DFT results

the study of a defect (r²SCAN, against HSE06's band edges) run on diamond cubic Si (Fd-3m), Tl on Si's site finished: defect's formation energy in mid-gap, under the growth that favours it = 2.18 eV
the study of a defect (r²SCAN, against HSE06's band edges) run on tetragonal AgCuHgSnTe4 (I-4, #82), Co at an interstitial site finished: defect's formation energy in mid-gap, under the growth that favours it = 1.34 eV, interstitial's formation energy in mid-gap, from its element = 1.25 eV
the study of a defect (r²SCAN+rVV10, against HSE06's band edges) run on trigonal magnesium phosphide (P-3m1, #164), P-site Ge finished: defect's formation energy in mid-gap, under the growth that favours it = 0.80 eV
the study of a defect (r²SCAN, against HSE06's band edges) run on tetragonal InAsS4 (I-4, #82), H at an interstitial site finished: defect's formation energy in mid-gap, under the growth that favours it = 0.98 eV